Simulation summary

Q: What does DFT (r2SCAN) give for CaHgO2 (R-3m)?
A: The incompressibility is 77 GPa.

Task: estimate the hybrid DFT (HSE06) result for TlPdSe2 (R-3m).
Answer: theoretical direct band gap 1.14 eV, D_calc 6.55 g/cm^3 and decomposition energy ΔEd (compound minus competing phases) 75 meV/atom

Task: estimate the hybrid DFT (HSE06) result for K2InGaSn4 (P212121).
Answer: theoretical E_gap 0.94 eV

Task: estimate the r²SCAN, quasi-harmonic to first order result for lanthanum tantalate (C2/c).
Answer: mean linear thermal expansion coefficient at room temperature from r2SCAN 9.9 10⁻⁶/K, mode-averaged Grüneisen parameter at room temperature calculated with the r²SCAN functional 1.61, constant-volume thermal pressure coefficient at room temperature from the r2SCAN functional 3.75 MPa/K, linear thermal expansion coefficient along the a axis at room temperature (r2SCAN) 0.5 10⁻⁶/K, coefficient of thermal expansion αb in the b direction at room temperature calculated with r2SCAN 16.2 10⁻⁶/K and thermal expansion coefficient along the c axis at room temperature calculated with r2SCAN 10.4 10⁻⁶/K
Measurements on LaTaO4 (layered perovskite) find a linear thermal expansion coefficient of 5.33 10⁻⁶/K (dilatometry).

Q: What does DFT (r2SCAN) give for Be5Si2N6 (Pmma)?
A: The Debye-averaged speed of sound is 8.78 km/s, the fastest elastic wave speed in any crystal direction is 13.67 km/s, the minimum acoustic velocity v_min over all propagation directions is 6.43 km/s, the longitudinal acoustic impedance of the polycrystalline aggregate is 39.7 MRayl and the minimum lattice thermal conductivity at room temperature (Cahill model) is 1.88 W/(m K).

Task: estimate the DFT (r2SCAN) result for Cu20Ge3Si3 (R3m).
Answer: shear modulus 54 GPa and Young's modulus (Y) 145 GPa

Q: What does DFT (r2SCAN) give for Ba13La2Ti16O48 (R3m)?
A: The minimum principal converse piezoelectric coefficient d with the field along the polar axis is 6.3 pC/N, the maximum thickness-shear electromechanical coupling coefficient k² is 79.2 %, the max. clamped-film piezoelectric constant e31,f is 15.07 C m⁻² and the highest thin-film figure of merit for energy harvesting (e31,f²/ε) is 111.1 GPa.

Q: What does G0W0 from HSE06 with spin-orbit coupling give for RaB6 (Pm-3m)?
A: The E_inv (G0W0, negative for inverted bands) is 1.07 eV and the G₀W₀ margin of the topological class is 1.07 eV.

Q: What does DFT (r2SCAN) give for Hg2As3P(010) surface (Pc)?
A: The surface energy per unit area is 0.44 J m-2.

Task: estimate the r²SCAN+rVV10 result for Ge3SbTe2 (P-3m1).
Answer: magnetic moment 0.00 μ_B/atom

Q: What does r²SCAN+rVV10 give for RbErHgCl6 (P312)?
A: The shear modulus is 5 GPa and the Young's modulus (Y) is 14 GPa.

Q: What does DFT (r2SCAN) give for Sc15CO6N8 (Immm)?
A: The ΔHf is -2.58 eV/atom.

Q: What does HSE06+D3 give for Ag2PtO2 (Immm)?
A: The theoretical direct band gap is 2.17 eV, the D_calc is 10.91 g/cm^3 and the decomposition energy ΔEd (compound minus competing phases) is 134 meV/atom.

Q: What does DFT (r2SCAN) give for magnesium niobate (R3)?
A: The incompressibility is 120 GPa.

Task: estimate the r²SCAN, calibrated result for InSb2Se (C2/m).
Answer: ¹²¹Sb isomer shift -2.63 mm/s

Task: estimate the DFT (r2SCAN) result for SrCa6Pd3O12 (C2).
Answer: magnetic moment 0.00 μ_B/atom